formula & symmetry & system & functional & Drude plasma frequency [eV] \\
\hline
Zr9Re4P & P63/mmc & - & r²SCAN, from the optical spectrum & 1.95 \\
TiVC2 & R-3m & - & r²SCAN, from the optical spectrum & 4.85 \\
Y$_{3}$Cu$_{2}$Ga$_{3}$ & Cmcm & - & r²SCAN, from the optical spectrum & 3.13 \\
Rh$_{3}$P$_{2}$ & P$\bar{4}$m2 & - & r²SCAN+rVV10, from the optical spectrum & 3.70 \\
MoNi$_{8}$ & I4/mmm & - & r²SCAN+rVV10, from the optical spectrum & 3.87 \\
Ba10Ge7O3 & P-6m2 & - & r²SCAN+rVV10, from the optical spectrum & 0.87 \\
TmTaSi & P4/nmm & - & r²SCAN, from the optical spectrum & 3.76 \\
HfPdCuIn & F$\bar{4}$3m & wavelength: 555, thickness: 200 & PBEsol, from the optical spectrum & 4.18 \\
Y5Ge3C & P63/mcm & - & r²SCAN, from the optical spectrum & 1.90 \\
Ni$_{5}$InAs & P4/mmm & - & r²SCAN, from the optical spectrum & 2.82 \\
Pd$_{5}$InAl$_{2}$ & I4/mmm & wavelength: 633, thickness: 10 & PBEsol, from the optical spectrum & 5.91 \\
RbY3Te4 & P63/mmc & - & r²SCAN+rVV10, from the optical spectrum & 2.79 \\